## Ta13W3 in Amm2
DFT-r2SCAN results
DOS at EF with SOC: 1.09 per eV per atom
cohesion energy calculated with SO coupling: 7.56 eV atom⁻¹

## VP2Se6 in R3
r2SCAN+rVV10 results
Bader volume averaged over V sites: 10.5 Å^3
Bader volume averaged over P sites: 14.9 Å^3
Bader volume averaged over Se sites: 30.0 Å^3

## LaMn2C2 in Fddd, no. 70
DFT-r2SCAN results
real dielectric function ε1(633 nm): 4.1
dielectric loss factor ε″ at 633 nm wavelength: 16

## CsKLi4Sb2 in Pmm2, no. 25
r2SCAN+rVV10 results
conduction-band effective mass: 0.31 m_e

## LiYF4 in I41/a
r2SCAN shifted to the HSE06 gap results
RI at 589 nm (polarization ⊥ c): 1.48
refractive index along the c axis at 589 nm: 1.50
measured: refractive index 1.4482 (single crystal, at 1053 nm, in the basal plane, 300 K), refractive index 1.47 (single crystal, along c, 298 K)

## Tl2CeU3O12 in R-3m
DFT-r2SCAN results
r2SCAN-calculated gap in the absence of spin-orbit effects: 2.04 eV

## Zr3TaFe8 in R3m, no. 160
DFT-r2SCAN results
Bader volume averaged over Zr sites: 14.1 Å^3
Bader volume averaged over Ta sites: 17.1 Å^3
Bader volume averaged over Fe sites: 14.4 Å^3

## CrSiSe2F in P4/mmm, no. 123
DFT-r2SCAN results
average net Bader charge per Cr atom: 1.03 e
average net Bader charge per Si atom: 1.87 e
average net Bader charge per Se atom: -0.97 e
average net Bader charge per F atom: -0.96 e